{"compound": "amorphous La0.6Tm0.4O1.5 on 4H-SiC", "method": "r2SCAN", "remark": "a learned potential made the glass", "insulator density [g/cm³]": 7.094, "insulator's optical permittivity": 4.054}
{"compound": "palladium(100)/ML molybdenum diselenide", "method": "r2SCAN+rVV10", "unrelaxed work of separation [J/m²]": 1.408, "spacing [Å]": 2.309, "work function of the contact [eV]": 5.169, "change of vacuum level on adding the sheet [eV]": -0.404}